First-principles data

Formula, Case, Functional, Remark, Transition level above valence band of SnO (+1/0) [eV]
near-interface oxygen vacancy in the a-Al2O3/SnO(001) stack, "2.6 Å into the amorphous Al2O3 from interface 2, at a site bonded to 3 Al", TASK, one site in one model; one charge is only metastable; the same calculation in HSE06 missed its lab check, -0.38